Simulation summary

hexagonal GaN, P–N complex (P(N)–Nᵢ), charge 0, spin 1/2, about Cs symmetry, nucleus: Ga with 4 N at 1.90 to 1.94 Å and 1 P at 2.67 Å, 2.67 Å from the atom with the most spin, mean of 2 alike | HSE06 hybrid DFT (remark: the isotropic part lacks core polarization) | ⁶⁹Ga isotropic hyperfine coupling: 41.4 MHz | anisotropic part (A∥ − a_iso)/2 of the ⁶⁹Ga hyperfine interaction: 7.56 MHz